abstraction SiH2(CH3)2(g) + OH(g) → SiH(CH3)2(g) + H2O(g) / transition-state theory with Eckart tunneling on PW6B95-D3(BJ)//ωB97X-D3(BJ) (remark: overstated, as the saddle lies below the reactants) / log10 of the rate constant in cm³ molecule⁻¹ s⁻¹ (100 °C, high-pressure limit): -10.6 / log10 of the rate constant in cm³ molecule⁻¹ s⁻¹ (200 °C, high-pressure limit): -10.8 / log10 of the rate constant in cm³ molecule⁻¹ s⁻¹ (300 °C, high-pressure limit): -10.8 / log10 of the rate constant in cm³ molecule⁻¹ s⁻¹ (400 °C, high-pressure limit): -10.9
monoclinic HfO2 [P21/c, monoclinic], Al substituting for Hf (Al_Hf) / r²SCAN / unpaired electrons (charge +1): 0.0 / unpaired electrons (charge 0): 1 / unpaired electrons (charge -1): 0.0
HfZrO4 [Pc], Si on Hf's site next to interstitial O, polar orthorhombic phase, Hf and Zr in alternate (001) planes, charge -2, on the O site with 2 Hf at 2.04 to 2.13 Å and 1 Zr at 2.17 Å and the O site with 2 Zr at 2.03 to 2.16 Å and 1 Hf at 2.13 Å / r²SCAN / Bader charge of Zr (one atom 2.5 Å from the defect's centre): 2.65 e / Bader charge of O (one atom 2.6 Å from the defect's centre): -1.30 e / Bader charge of O (one atom 2.7 Å from the defect's centre): -1.51 e / Bader charge of Zr (one atom 3.1 Å from the defect's centre): 2.64 e / Bader charge of O (one atom 3.4 Å from the defect's centre): -1.31 e / Bader charge of Zr (mean over 2 atoms 3.5 Å from the defect's centre): 2.67 e
short-circuited TiN(111)/GaN(0001)/TiN(111) capacitor with a wurtzite film and N-terminated electrodes, t_FE = 8 cation layers, TiN (rock salt) strained to the FE, abrupt interfaces, single domain / self-consistent HSE06 on r2SCAN+rVV10 geometries (remark: the same calculation in HSE06 missed its lab check; the electrode is strained by up to 6.6%; an electrode reconstructed; sensitive to the k-mesh; in GaN, electron barriers came out too high and hole barriers too low; a hybrid is unreliable in the metal) / electron barrier (interface that the polarization points away from): 1.35 eV / electron barrier (interface that the polarization points toward): 1.30 eV / hole barrier (interface that the polarization points away from): 1.92 eV / hole barrier (interface that the polarization points toward): 1.97 eV
InP [F-43m, cubic], stretched equally in all directions within (100), thickness unconstrained / GGA-PBEsol / mean in-plane true stress (at 12% biaxial strain): 7.37 GPa / mean in-plane true stress (at 14% biaxial strain): 8.11 GPa / mean in-plane true stress (at 16% biaxial strain): 8.59 GPa / mean in-plane true stress (at 18% biaxial strain): 8.72 GPa / mean in-plane true stress (at 19% biaxial strain): 8.52 GPa / mean in-plane true stress (at 20% biaxial strain): 7.53 GPa
bare ruthenium(0001), reaction HfCl4 → HfCl3* + Cl* at a full inhibitor layer of bis(dimethylamino)dimethylsilane (bound by SiMe2(NMe2)2 → SiC6H17N2* + ½ H2; 1.9 per nm²), 1.57 nm² surface unit cell / r2SCAN+rVV10 (remark: an unconfirmed saddle; the inhibitors move aside, over an unknown barrier) / reacting Hf-Cl distance at the transition state: 4.02 Å / reacting Hf-Ru distance at the transition state: 2.53 Å / reacting Cl-Ru distance at the transition state: 3.08 Å
SiO2/Si(111) stack, Si atom (bonded to 1 H at 1.53 Å, 1 O at 1.72 Å and 3 Si at 2.33 to 2.50 Å; bonded to the added H; 0.4 Å into the Si from the interface) at interstitial H (charge -1; 0.5 Å into the amorphous SiO2 from the interface) in a stack / PBEsol ΔSCF on HSE06 geometries (remark: atoms' shifts narrowly missed their lab check; one small model of the interface; the frozen core made Si's shifts 12% too large in test molecules) / core-level Si 2p binding-energy shift (relative to the mean line inside the Si without the defect): -0.02 eV / initial-state part of the Si 2p shift (relative to the mean line inside the Si without the defect): -0.36 eV / final-state (screening) part of the Si 2p shift (relative to the mean line inside the Si without the defect): 0.34 eV
the reaction Al(Me-amd)Cl* → AlCl* + Me-amd* on Al/Ir-terminated IrAl(110), Me-amd: N,N'-dimethylacetamidinate / rev-vdW-DF2 (remark: this method missed its lab check) / activation barrier from the adsorbed reactant: 0.30 eV